α-cristobalite SiO2(101) with 4.9 single silanols per nm², surface O atom (bonded to H and Si, and to Y of the adsorbate; donating an H bond to O; 0.1 Å below the adsorbate-free surface's top heavy atom) beside the adsorbed product of the step O-H* + Y(MeCp)3 → O-Y(MeCp)2* + MeCpH, coverage 0.61 per nm² | r2SCAN on r2SCAN+rVV10 geometries (remark: the product may have lower forms) | ground-state q_Bader(O) -1.49 e | net Bader charge of the core-ionized oxygen atom, core-hole charge included -0.91 e
Cu3Sn [Pmmn], D0a structure, axes b < c < a, in shear on (001) along [010], other stresses relaxed | DFT (r2SCAN) (remark: not checked against measurements) | engineering shear strain at peak shear stress 12.8 %
polar orthorhombic (Pca21) ZrO2 with La on 6.25% of the cation sites and compensating vacancies on 1.56% of the O sites, (001) film at +3% biaxial strain, one quasi-random Zr30La2O63 cell, uniform polarization reversal through the tetragonal structure | r2SCAN+rVV10 (remark: not checked against measurements; the tetragonal structure is distorted; the reversed state isn't stable) | kinetic barrier to reach the tetragonal polymorph 4.9 meV per formula unit
oxidation of the Si-Si bond in the silicon cluster model Si(SiH₃)₂F-SiH₃ by aqueous H₂O₂/HF, extra explicit H2O: 3, etchant: 1 M and preassociated, oxidation: multistep | LC-ωPBE-D3(BJ)/SMD//B3LYP-D4 (remark: this method missed its lab check; the change with temperature is unreliable) | log10 of the reaction rate per bond in 1/s from the Eyring equation at 80 °C with the preassociated etchant complex at 1 M -4.4
aqueous cleavage of the Si-Ge bond of Si(OH)2-Ge on an edge of a ten-atom cage cut from silicon and capped with H, as on a (100) face, with Si elsewhere (a cluster model of SiGe) by OH⁻, 3 additional explicit H₂O, etchant at 1 mol L⁻¹, associative reaction path | ωB97M-V/C-PCM//B3LYP-D4 (remark: this method missed its lab check; ωB97M-V's barriers for Ge and SiGe are far above those from measured etch rates) | maximum Gibbs energy rise from the reactants or any minimum to a later transition state at 25 °C 53.6 kJ mol⁻¹ | log10(k_Eyring/s⁻¹) per bond at 25 °C with 1 mol/L etchant 3.4
In-Ga-Zn oxide (amorphous, 1:1:2 metal atomic ratio), O atom (neighbours Zn at 1.88 Å (which has 3 O), Zn at 1.99 Å (4 O), In at 2.25 Å (6 O), In at 2.53 Å (5 O); 2.4 Å from the defect) at an O vacancy (charge +2; the missing O was bonded to 1 Ga and 3 Zn; nearest metals Zn at 2.1 Å, Zn at 2.3 Å, Ga at 2.9 Å, Zn at 2.9 Å and Zn at 3.4 Å) | HSE06 on r2SCAN geometries (remark: such values missed their lab check; a learned potential made the glass) | ¹⁷O quadrupolar coupling constant C_Q 2.87 MHz | asymmetry parameter of the nuclear quadrupole interaction 0.56
unpassivated tetragonal W₂N(001) slab with the β-Mo₂N structure, ordered monolayer of the amine C12H27N (R-NH2 → RNH2*, R = dodecyl) | optB88-vdW on rev-vdW-DF2 geometries (remark: not checked against measurements; the uncoated surface has a lower, rebuilt form; a small difference, which magnifies errors) | ΔE per added molecule (3.64 → 5.46 molecules/nm², ΔE < 0 favorable) -2.4 eV
gallium zinc oxide (amorphous, 5 Ga per 1 Zn), O atom (neighbours Ga at 1.81 Å (which has 4 O), Ga at 1.90 Å (3 O), Zn at 1.96 Å (4 O); 3.1 Å from the defect) at an O vacancy (charge 0; the missing O was bonded to 3 Ga; nearest metals Ga at 1.5 Å, Ga at 1.5 Å, Ga at 2.4 Å, Ga at 2.9 Å and Ga at 3.3 Å), broadening of 1 eV, energy axis shifted so the ZnO peak matches experiment | r2SCAN with a full core hole (remark: such values missed their lab check; a learned potential made the glass) | O K-edge absorption onset at a cross section of 0.25 Mb 532.39 eV | center of gravity of the O K-edge absorption from 528 to 548 eV 538.73 eV | O K-edge XAS peak position (1st of 3 peaks) 535.0 eV | energy of the 2nd of 3 maxima in the oxygen K-edge X-ray absorption spectrum 537.4 eV | energy position of peak 3 of 3 in the O K-edge absorption spectrum 547.3 eV